Simulation summary

Formula & System & Method & Remark & Result \\
\hline
a-InGaZnO (In:Ga:Zn = 2:1:3) & O atom (bonded to 2 Ga and 2 Zn; 2.49 Å from the defect) at an O vacancy holding one H (charge +1; as H on metal; the missing O was bonded to 1 In, 1 Ga and 2 Zn; nearest metals Zn at 1.8 Å, Zn at 1.9 Å, In at 2.2 Å, Ga at 2.3 Å and Zn at 3.4 Å) & LAK on r2SCAN geometries & such values missed their lab check; a learned potential made the glass & ¹⁷O quadrupolar coupling constant C_Q 3.66 MHz \\
amorphous Ga2O3 & O atom (bonded to 3 Ga; 3.44 Å from the defect) at an O vacancy (charge +2; the missing O was bonded to 3 Ga; nearest metals Ga at 1.6 Å, Ga at 2.5 Å, Ga at 2.7 Å, Ga at 3.2 Å and Ga at 3.3 Å) & LAK on r2SCAN geometries & such values missed their lab check; a learned potential made the glass & ¹⁷O quadrupolar coupling constant C_Q 6.63 MHz \\
a-InGaZnO (In:Ga:Zn = 1:4:1) & O atom (bonded to 3 Ga; 3.66 Å from the defect) at an O vacancy (charge 0; the missing O was bonded to 2 Ga and 1 Zn; nearest metals Ga at 1.5 Å, Ga at 1.6 Å, Zn at 2.7 Å, Ga at 3.0 Å and Ga at 3.5 Å) & LAK on r2SCAN geometries & such values missed their lab check; a learned potential made the glass & ¹⁷O quadrupolar coupling constant C_Q 4.57 MHz \\
a-InGaZnO (In:Ga:Zn = 3:2:1) & O atom (bonded to 2 In and 2 Ga; 3.08 Å from the defect) at an O vacancy holding one H (charge +1; as H on metal; the missing O was bonded to 1 In, 1 Ga and 1 Zn; nearest metals Ga at 1.8 Å, Zn at 1.9 Å, In at 2.3 Å, Ga at 3.2 Å and Ga at 3.5 Å) & DFT (r2SCAN) & such values missed their lab check; a learned potential made the glass & ¹⁷O quadrupolar coupling constant C_Q 2.57 MHz; η (EFG) 0.81 \\
amorphous In-Ga-Zn oxide (In:Ga:Zn = 5:1:3) & O atom (bonded to 3 In at 2.05 to 2.26 Å), defect-free, quenched sample 5 & LAK on r2SCAN geometries & such values missed their lab check; a learned potential made the glass & ¹⁷O quadrupolar coupling constant C_Q 4.41 MHz \\
amorphous Ga-Zn-O with Ga:Zn = 2:1 & O atom (bonded to 2 Ga and 1 Zn; 3.50 Å from the defect) at an O vacancy (charge +2; the missing O was bonded to 2 Ga and 1 Zn; nearest metals Ga at 1.9 Å, Ga at 2.0 Å, Zn at 2.0 Å, Zn at 3.2 Å and Ga at 3.3 Å) & DFT (r2SCAN) & such values missed their lab check; a learned potential made the glass; includes a lasting rearrangement of the glass & ¹⁷O quadrupolar coupling constant C_Q 4.93 MHz; η (EFG) 0.71 \\
a-InGaZnO (In:Ga:Zn = 4:1:1) & O atom (bonded to 2 In and 1 Ga at 1.79 to 2.15 Å), defect-free, quenched sample 6 & LAK on r2SCAN geometries & such values missed their lab check; a learned potential made the glass & ¹⁷O quadrupolar coupling constant C_Q 4.08 MHz \\
a-InGaZnO (In:Ga:Zn = 1:3:6) & O atom (bonded to 1 In, 2 Ga and 1 Zn; 4.00 Å from the defect) at an O vacancy holding two H (charge +2; as one H on metal and a hydroxyl; the missing O was bonded to 3 In and 1 Zn; nearest metals In at 2.2 Å, In at 2.4 Å, Zn at 2.5 Å, In at 3.1 Å and In at 3.2 Å) & DFT (r2SCAN) & such values missed their lab check; a learned potential made the glass & ¹⁷O quadrupolar coupling constant C_Q -1.30 MHz; η (EFG) 0.60 \\
amorphous In-Zn-O with In:Zn = 1:5 & O atom (bonded to 1 In and 3 Zn; 3.96 Å from the defect) at interstitial H (charge +1; as a hydroxyl; nearest metals Zn at 2.4 Å, Zn at 2.4 Å, Zn at 2.6 Å, Zn at 2.6 Å and In at 2.7 Å) & DFT (r2SCAN) & such values missed their lab check; a learned potential made the glass; the sign means little, as η is near 1 & ¹⁷O quadrupolar coupling constant C_Q -2.15 MHz; η (EFG) 0.97 \\
a-InGaZnO (In:Ga:Zn = 3:1:1) & O atom (bonded to 4 In; to 3 In, 1 Ga and 1 Zn without the defect; 1.73 Å from the defect) at an O vacancy (charge +2; the missing O was bonded to 4 In; nearest metals In at 2.2 Å, In at 2.4 Å, In at 2.5 Å, In at 2.8 Å and Zn at 3.3 Å) & LAK on r2SCAN geometries & such values missed their lab check; a learned potential made the glass; includes a lasting rearrangement of the glass; the sign means little, as η is near 1 & ¹⁷O quadrupolar coupling constant C_Q -1.08 MHz \\
amorphous Ga-Zn-O with Ga:Zn = 5:1 & O atom (bonded to 3 Ga; 2.00 Å from the defect) at an O vacancy (charge +2; the missing O was bonded to 3 Ga; nearest metals Ga at 2.2 Å, Ga at 2.4 Å, Ga at 2.5 Å, Ga at 2.5 Å and Ga at 2.8 Å) & LAK on r2SCAN geometries & such values missed their lab check; a learned potential made the glass; includes a lasting rearrangement of the glass & ¹⁷O quadrupolar coupling constant C_Q 5.13 MHz \\
amorphous Ga-Zn-O with Ga:Zn = 1:1 & O atom (bonded to 2 Ga and 1 Zn; 3.03 Å from the defect) at interstitial H (charge -1; as H on metal; nearest metals Ga at 1.6 Å, Zn at 2.1 Å, Ga at 2.9 Å, Zn at 3.0 Å and Zn at 3.3 Å) & LAK on r2SCAN geometries & such values missed their lab check; a learned potential made the glass; usually not the lowest form at this charge & ¹⁷O quadrupolar coupling constant C_Q 4.61 MHz \\